Simulation summary

Compound, Symmetry, Case, Theory, Remark, Result
MgGa, "P-6m2, no. 187", "germanium-for-gallium substitution, site fraction 1/18", r2SCAN, doubtful, average DOS within approximately ±0.4 eV of the Fermi level 0.322 states/eV per atom
Ga3BN3P, P3m1, "neutral H interstitial, 32-atom cell", LDA, -, calculated largest spacing between adjacent energy levels near the Fermi level 0.297 eV; calculated energy of the lowest unoccupied state relative to the highest occupied state 0.000 eV
Rh2CoCu2Al5, "Amm2, no. 38", "(010) slab, slab thickness = 4.2 Å", HSE06, -, total magnetic moment per atom 0.16 Bohr magnetons per atom
Ba2In3GaO8, R-3m, -, r2SCAN, -, me* 0.31 m_0
Mg3ZrAu2, Pmc21, "(110) surface, 4.0 Å film", r2SCAN, doubtful, average DOS within approximately ±0.2 eV of the Fermi level 0.808 states/eV per atom
Ca2PbBr6, "P-31m, no. 162", "(10-10) slab, slab thickness = 12.6 Å", PBEsol, -, E_vac − E_CBM 2.77 eV
V6MoRu, "P4/mmm, no. 123", "tantalum-for-vanadium substitution (site 1 of 3), site fraction 1/24", PET-OMat-S (machine-learned potential), -, ΔE_sub 0.36 eV
Rb2HgC4N4, "I41/amd, no. 141", "neutral carbon-on-nitrogen antisite, periodic cell with 44 atoms", HSE06, -, calculated largest spacing between adjacent energy levels near the Fermi level 4.327 eV; calculated energy of the lowest unoccupied state relative to the highest occupied state 2.156 eV; net spin magnetization integrated over the cell 1 μB; highest spin magnetic moment among all atomic sites 0.191 μB
Ag6InAl, "P4/mmm, no. 123", -, HSE06, -, average DOS within approximately ±0.4 eV of the Fermi level 0.270 states/eV per atom
CaScCuS3, Cmcm, "Pb substituting for Sc, 1 in 6", r2SCAN+rVV10, -, ΔE_sub 5.48 eV
Y2IrNiAl, "Imm2, no. 44", -, r2SCAN, -, cell parameter a 4.147 Å; b 8.463 Å; unit-cell edge length c 5.540 Å; ρ 7.783 g/cc; ⟨dNN⟩ 2.672 Å; minimum interatomic distance 2.498 Å
Cs2RbScF6, "Fm-3m, no. 225", -, PBEsol, -, formation energy per atom -3.33 eV/atom